Simulation summary

Formula & System & Functional & Remark & I$_{IR}$ per cell (E ⊥ surface) [km/mol] \\
\hline
hydroxylated α-cristobalite SiO$_2$(101) (single silanols, 4.9 OH/nm²) & band of the Si-O stretch of OH bonded to Si (mixed with the motion of the slab's own bonds; the lower in wavenumber of 2 such; one mode per cell) at the reacting site after the step O-H* + SiMe2(NMe2)2 → O-SiMe(NMe2)2* + CH4, 1.6 nm² surface cell & rev-vdW-DF2 & not checked against measurements; the product may have lower forms & 26 \\